Calculated properties

| Crystal | Symmetry | Method | Calculated bandgap [eV] |
|---|---|---|---|
| KSePS | Cc | HSE06 hybrid DFT | 2.53 |
| RbBiO₂ | C2/c | r2SCAN meta-GGA | 2.44 |